Simulation summary

PBEsol run on Hf0.5Zr0.5O2 (polar orthorhombic Pca2₁) doped with Ga on 6.25% of the cation sublattice and charge-balanced by vacancies on 1.56% of O sites, (001) film at +2% biaxial strain, one quasi-random Hf15Zr15Ga2O63 cell, single domain, axis 1 the long one and 3 along the polarization as counted from fluorite (remark: not checked against measurements) finished: elastic constant C11 = 227 GPa, elastic constant C22 = 341 GPa, elastic constant C33 = 345 GPa, elastic constant C23 = 113 GPa, elastic constant C13 = 76 GPa, elastic constant C12 = 69 GPa